α-cristobalite SiO2(101) surface with 4.9 single silanol groups per nm², surface O atom (bonded to Si, and to V of the adsorbate; 0.1 Å above the adsorbate-free surface's top heavy atom) beside the adsorbed product of the step O-VOCl2* + H2O → O-VCl2(OH)2* (earlier: VOCl3 binds at O-H and loses Cl as HCl), surface concentration Γ = 0.61 nm⁻² by HSE06 ΔSCF on r2SCAN+rVV10 geometries (remark: its lab check passed, but had no case like this; the product may have lower forms) -> binding energy E_b of the oxygen 1s level with respect to the vacuum level of the surface without adsorbates (calibrated to one measured line) 537.31 eV, O 1s CLS relative to the substrate component -0.64 eV
scission of surface-bound SiIOCH(CH3)2 into surface-bound CH3CH(CH3)O and SiI on the Si/Ti termination of Ti5Si3(0001) by optB88-vdW//rev-vdW-DF2 (remark: not checked against measurements; the program warned about an electronic state) -> reaction energy at infinite separation of the adsorbed species -0.67 eV
zinc-blende AlP (F-43m), interstitial Au by HSE06 hybrid DFT (remark: a lower state may be missing; spin-orbit coupling matters here, and is left out; less sure for a partly filled d or f shell; a charge may not be stable; this method missed its lab check) -> donor level (+/0) above E_v 2.08 eV, donor level (+/0) below E_c 0.20 eV, acceptor level (0/-) above E_v 2.16 eV, acceptor level (0/-) below E_c 0.12 eV
amorphous In-Ga oxide (In:Ga = 1:5), O atom (of a hydroxyl; neighbours Ga at 1.86 Å (which has 4 O), In at 2.11 Å (6 O); H at 1.001 Å; 1.0 Å from the defect) at interstitial H (charge -1; as a hydroxyl; nearest metals Ga at 2.2 Å, Ga at 2.3 Å, In at 2.7 Å, Ga at 3.3 Å and Ga at 3.6 Å) by r2SCAN ΔSCF (remark: a learned potential made the glass; the structure isn't a minimum in HSE06; it may ionize in a larger cell; metals trap two of the electrons, and in HSE06 such forms are almost never as stable as charge +1; without the cell's charged background, about 0.2 eV higher per unit of positive charge) -> O 1s BE shift vs. mean O BE of the defect-free film 0.47 eV
clean stepped Si(001)-2×1 with rebonded SB steps, reaction Ge2H6(g) → Ge2H5* + H* (dissociative adsorption) at the two atoms of the upper terrace's last dimer (bare Si and bare Si), periodic surface cell, 4.73 nm² by transition-state theory on RPBE//r2SCAN+rVV10 (remark: r2SCAN+rVV10 missed its lab check on barriers; the steps were kept buckled, though a level form with spins is lower in some methods) -> log10(rate/s⁻¹) per free site from the gas at 1 Torr, 400 °C -0.7, log10(rate/s⁻¹) per free site from the gas at 1 Torr, 600 °C -0.2, log10(rate/s⁻¹) per free site from the gas at 1 Torr, 800 °C 0.2, log10(rate/s⁻¹) per free site from the gas at 1 Torr, 1000 °C 0.5
a single Pd adatom at a B step (with a triangular microfacet) of Rh(111) by transition-state theory on RPBE with PBEsol's prefactor (remark: the same calculation in r2SCAN+rVV10 missed its lab check on barriers; the prefactor is assumed, and may be tenfold off) -> push-out rate per path for descending the step at 25 °C 33 s⁻¹, push-out rate per path for descending the step at 100 °C 4600 s⁻¹, push-out rate per path for descending the step at 250 °C 1.3e+06 s⁻¹, push-out rate per path for descending the step at 400 °C 3e+07 s⁻¹
monoclinic O2Zr (P21/c), fluorine-on-oxygen substitution next to an yttrium-on-zirconium substitution (F_O–Y_Zr), minimum-energy configuration at every charge state by HSE06 hybrid DFT (remark: not checked against measurements) -> Ω_rel for q = +1 with E_F at the valence-band maximum 6.5 Å³, relaxation volume for q = +1, E_F at the CBM 5.9 Å³
zinc-blende GaP (F-43m), oxygen-on-phosphorus substitution next to a silicon-on-gallium substitution (O_P–Si_Ga), charge +1, spin 1/2, about Cs symmetry, nucleus: P with 4 Ga at 2.33 to 2.37 Å, 2.33 Å from the atom with the most spin, mean of 2 alike by HSE06 hybrid DFT (remark: this charge is never the stable one) -> integrated spin magnetization in the atom's Voronoi volume 0.038 electrons, site-projected net spin of s character (PAW sphere) 0.003 electrons, PAW-sphere p spin population of the atom 0.013 electrons, d-orbital spin population in the atom's PAW sphere 0.003 electrons
dmap adsorbed on Al-terminated θ-CuAl2(001) precovered with 10.9 O per nm², 1.83 nm² cell, dmap: 1-dimethylamino-2-propoxide by rev-vdW-DF2 (remark: the surface itself rearranges; the layer has a lower arrangement that the search missed) -> net charge of the adsorbed species by Bader analysis -0.90 e, work-function difference between the surface with and without the adsorbate -0.89 eV, highest harmonic vibrational frequency of the adsorbate 3052 1/cm
β-Si3N4(0001) functionalized with NH2 at 6.0/nm² and NH at 6.0/nm², band of the N-H stretch of weakly hydrogen-bonded NH bonded to two Si (3 modes per cell) at the reacting site before the step N-H* + HfI4 → N-HfI3* + HI, supercell cross-section 1.5 nm² by rev-vdW-DF2 -> average bond length for the stretching mode 1.032 Å
BH2 adsorbed on Ir(211) precovered with 1.6 hfac per nm², 1.82 nm² cell, hfac: hexafluoroacetylacetonate by r2SCAN+rVV10//rev-vdW-DF2 (remark: the same calculation in rev-vdW-DF2 missed its lab check on clean surfaces; an adsorbed state may be short-lived) -> formation energy ΔE_f with respect to gaseous BH3 and H2 -2.45 eV
zinc-blende InP, silicon-on-indium substitution next to a missing indium atom (Si_In–V_In), charge -1, spin 1/2, about C1 symmetry, nucleus: P with 3 In at 2.55 to 2.56 Å, with the most spin by PBEsol on HSE06 geometries -> integrated spin magnetization in the atom's Voronoi volume 0.561 electrons
amorphous Ga-Zn oxide (Ga:Zn = 1:2), O atom (bonded to 2 Ga and 1 Zn at 1.89 to 2.07 Å), defect-free, quenched sample 7 by r2SCAN meta-GGA (remark: such values missed their lab check; a learned potential made the glass) -> ¹⁷O quadrupolar coupling constant C_Q 4.31 MHz, electric field gradient asymmetry parameter 0.70
the reaction N2* → 2 N* on Pt(111) by harmonic transition-state theory on r2SCAN+rVV10//rev-vdW-DF2 (remark: the same calculation in rev-vdW-DF2 missed its lab check on barriers) -> log₁₀ of the forward rate constant k_f (s⁻¹) at 200 °C -21.0, log₁₀ of the forward rate constant k_f (s⁻¹) at 300 °C -15.3, log₁₀ of the forward rate constant k_f (s⁻¹) at 400 °C -11.3, log10 of the reverse rate coefficient in s⁻¹ per surface site at 300 °C, for unit coverages of the reacting species -10.6, base-10 logarithm of the reactive sticking coefficient at 300 °C -26.9
SiH2Cl2 adsorbed on Ge(110)-(1×1)-H with monolayer H termination of the top Ge atoms, molecularly adsorbed at 0.74 per nm² by RPBE-D3//r2SCAN+rVV10 (remark: not checked against measurements) -> E_ads (negative for stable adsorption) -0.27 eV
LaF3(0001), reaction La* + 3 F* + PEt3(g) → La vacancy + LaF3(PEt3)(g) at a top La atom (originally bonded to 9 F), 1.33 nm² cell by RPBE//r2SCAN+rVV10 (remark: not checked against measurements) -> overall reaction energy per atom removed 2.34 eV
gaseous Cr(CO)4(N2), name: tetracarbonyl(dinitrogen)chromium by binary-encounter-Bethe (BEB) theory on Hartree-Fock orbitals with an ωB97M-V threshold (remark: not checked against measurements; its ionization threshold is unsure) -> electron-impact TICS at 8 eV 0.0314 Å², electron-impact TICS at 10 eV 0.417 Å², electron-impact TICS at 12 eV 0.948 Å², electron-impact TICS at 15 eV 1.64 Å², electron-impact TICS at 20 eV 3.62 Å², electron-impact TICS at 30 eV 8.66 Å²
hydroxyl-covered anatase TiO2(001) with a terminal OH density of 4.7 × 10¹⁴ cm⁻², C atom (in C11H24HfN3; bonded to 3 H and N; one of 6 alike) of reacted HfCp(NMe2)3 (turned into C11H24HfN3 (with H from the slab, on O)), surface concentration Γ = 0.78 nm⁻² by HSE06 ΔSCF on r2SCAN+rVV10 geometries (remark: not checked against measurements; the real surface's full reconstruction is left out; other products may be lower) -> C 1s core-level shift (CLS) from the C site with 3 H and one N as bonded neighbors in gas-phase Hf(C5H5)(NMe2)3 -0.15 eV
wurtzite AlN, gallium-on-aluminum substitution next to a missing aluminum atom (Ga_Al–V_Al), charge 0, spin 3/2, about Cs symmetry, nucleus: N with 3 Al at 1.86 Å, 3.37 Å from the atom with the most spin by HSE06 hybrid DFT -> isotropic hyperfine parameter A_iso of ¹⁴N 10.3 MHz, ¹⁴N anisotropic hyperfine constant b (A∥ = a + 2b) 8.85 MHz, ¹⁴N nuclear quadrupole coupling constant 3.70 MHz, asymmetry parameter η 0.00, integrated spin magnetization in the atom's Voronoi volume 0.568 electrons, site-projected net spin of s character (PAW sphere) 0.018 electrons
the product complex of the gas-phase ligand exchange Mo(CH3)Cl3 + Al(CH3)3 → Mo(CH3)2Cl2 + Al(CH3)2Cl, triplet by PBE0-D3(BJ)//ωB97X-D3(BJ) (remark: not checked against measurements) -> relative enthalpy ΔH at 298 K (isolated reactants taken as zero) -136.4 kJ mol⁻¹
As2Se3 (C2/m), nickel interstitial (Ni_i) by HSE06 hybrid DFT (remark: a lower state may be missing; less sure for a partly filled d or f shell; this method missed its lab check) -> double donor level (2+/+) above E_v 0.55 eV, double donor level (2+/+) below E_c 0.47 eV
clean AlN(11-20), neutral B atom on Al's site, 1.07 nm² cell by HSE06-D3(BJ)//r2SCAN+rVV10 (remark: r2SCAN+rVV10 missed its lab check) -> segregation energy from the fifth atomic plane to the topmost plane (negative means favourable) -2.46 eV, layer-5-to-layer-2 segregation energy, counting atomic layers (negative means favourable) -0.33 eV, total-energy difference E_3 − E_5 for segregation from the fifth to the third atomic layer -0.03 eV, segregation energy from layer 5 to layer 4, negative if favorable -0.09 eV
aqueous Si–N bond breaking in Si(NHSiH3)(OH)2–NHSiH3 (model cluster for silicon nitride) by the HO2⁻ ion without breaking its O–O bond, microsolvated by 3 extra waters, 1 mol/L etchant, associative route by PBE0-D3(BJ)/SMD//B3LYP-D4 (remark: this method missed its lab check; the change with temperature is unreliable; ωB97M-V's Si-N barriers are far below those from measured etch rates) -> log10 of the Eyring rate constant per bond (s⁻¹) at 80 °C and 1 M etchant 3.5
Sc in place of one Al atom 5.4 Å below the Al-terminated Al3Ti(110) surface by RPBE on rescaled rev-vdW-DF2 geometries (remark: the same calculation in rev-vdW-DF2 missed its lab check on pure metals) -> substitution energy of Sc for Al relative to bulk Sc and bulk Al 1.03 eV
Be/Si co-doped rocksalt GaN with 16.7% Be and 16.7% Si on the cation sites, fully relaxed, single Ga32Be8Si8N48 SQS by DFT (PBEsol) (remark: not checked against measurements) -> a lattice parameter 4.151 Å
wurtzite-structure Al0.75Sc0.25N with 6.25% cation-site occupancy by zirconium and 2.08% charge-compensating metal-site vacancies, Al32Sc12Zr3N48 SQS (one configuration), (0001) film strained biaxially by -1%, homogeneous +P to -P or reverse switching through the layered hexagonal structure by r2SCAN meta-GGA (remark: not checked against measurements) -> polarization switching barrier 267.7 meV per formula unit, energy difference between the reversed and initial states at fixed dopant positions 9.3 meV per formula unit, P_s = ΔP/2 along the c axis 108.9 μC/cm²
2nd TS of Sc-O scission in Sc2O3 wet etching (etchant HF, water solvent, cluster model Sc(OH)2(H2O)-OSc(OH)2(H2O)), 3 further explicit waters, etchant at 1 mol/L, a path on which the metal first binds the new group; at this point: Sc-O breaks by B3LYP-D4/C-PCM -> distance between the central Sc and the leaving O 3.101 Å, magnitude of the imaginary vibrational frequency 81 1/cm
a Mo vacancy near the interface of amorphous HfO2 on monolayer MoS2, 3.1 Å into the monolayer MoS2 from interface 2, at a site bonded to 6 S by r2SCAN+rVV10 (remark: one site in one model; a metastable level in HSE06; the carrier is trapped on other atoms nearby; not converged with the cell's size; the same calculation in HSE06 missed its lab check) -> trap energy above the valence band of 1L MoS2, +1/0 transition 0.80 eV
breaking of the Si-O bond in a cluster model of SiO2, Si(OSiH3)(OH)2-OSiH3, on reaction with F⁻ in the aqueous phase, no extra explicit waters, [etchant] = 1 mol/L, by an associative mechanism by ωB97M-V/SMD//B3LYP-D4 (remark: this method missed its lab check; with so few waters the separated reactants lie too high, so the etchant seems too reactive) -> reactant complex (RC) electronic energy relative to infinitely separated reactants -60.9 kJ mol⁻¹, electronic energy of the first transition state (Si-F bond formation) relative to the separated reactants -66.8 kJ mol⁻¹, electronic energy of the adduct intermediate relative to the separated reactants -95.6 kJ mol⁻¹, relative electronic energy of TS2 (Si-O scission, separated reactants as zero) -47.7 kJ mol⁻¹, ΔE_el(separated reactants → product complex) -63.4 kJ mol⁻¹
amorphous Ta2O5 surface with an OH density of 4.7 nm⁻², reaction O-Ti(NMe2)3* + H2O → O-Ti(NMe2)2(OH)* + HNMe2 (co-reactant's ligand exchange; following O-H* + Ti(NMe2)4 → O-Ti(NMe2)3* + HNMe2; the grafted Ti is bonded to two O and one OH of the surface), periodic surface cell, 1.27 nm² by ωB97M-V//r2SCAN+rVV10 (remark: not checked against measurements; one patch of a glass that a learned potential made) -> adsorption energy prior to reaction, negative for binding -0.77 eV, reaction energy at the most stable site found, from separated reactants to separated products -1.30 eV
gaseous TiI2, name: titanium diiodide by binary-encounter-Bethe (BEB) theory on Hartree-Fock orbitals with an ωB97M-V threshold (remark: not checked against measurements) -> peak electron-impact total ionization cross section (TICS) 14.2 Å²
cyclo[CCHCHCHCH] adsorbed on Si-terminated IrSi(011) (axes b < a < c) precovered with 15.3 Si per nm², cell cross-section 1.57 nm^2 by rev-vdW-DF2 (remark: the surface itself rearranges; an adsorbed state may be short-lived; the layer is metastable) -> net charge of the adsorbed species by Bader analysis -1.30 e, work-function difference between the surface with and without the adsorbate -0.21 eV, highest harmonic vibrational frequency of the adsorbate 3130 1/cm